Computed values

Q: What does r²SCAN give for a neutral F-site vacancy (V_F) in RhCaAsF [P4/nmm, #129] (periodic cell with 32 atoms)?
A: The electronic density of states near the Fermi level (within about 0.4 eV) is 0.450 states/eV per atom.

Q: What does MVS give for Ag8SbP2 [C2/m, #12]?
A: The electronic density of states near the Fermi level (within about 0.4 eV) is 0.215 states/eV per atom.

Q: What does r²SCAN give for Au substituting for Pt in MgLaPt [P4/nmm] (1 in 8)?
A: The electronic density of states near the Fermi level (within about 0.4 eV) is 0.672 states/eV per atom.

Task: estimate the PBEsol result for AuY6Se5 [C2/m, #12].
Answer: electronic density of states near the Fermi level (within about 0.4 eV) 0.405 states/eV per atom

Task: estimate the r²SCAN+rVV10 result for a neutral Zr-site vacancy (V_Zr) (site 2 of 3) in Zr5YN6 [C2/m, #12] (periodic cell with 36 atoms).
Answer: electronic density of states near the Fermi level (within about 0.4 eV) 0.247 states/eV per atom

Q: What does HSE06 give for a neutral interstitial H atom (H_i) in VSi2 (vanadium disilicide) [I4/mmm, #139] (periodic cell with 27 atoms)?
A: The electronic density of states near the Fermi level (within about 0.4 eV) is 0.304 states/eV per atom.

Task: estimate the r²SCAN result for La-site Ca (Ca_La) in IrFeLaSi2 [I-4m2, #119] (1 out of 5).
Answer: electronic density of states near the Fermi level (within about 0.4 eV) 0.496 states/eV per atom

Task: estimate the PBEsol result for Zn substituting for Co in CoCu7 [P4/mmm] (1 in 4).
Answer: electronic density of states near the Fermi level (within about 0.4 eV) 0.584 states/eV per atom, DOS spin polarization near EF -42.32 %, total spin magnetic moment of the cell 2.933 Bohr magnetons and maximum site-projected spin moment 1.116 Bohr magnetons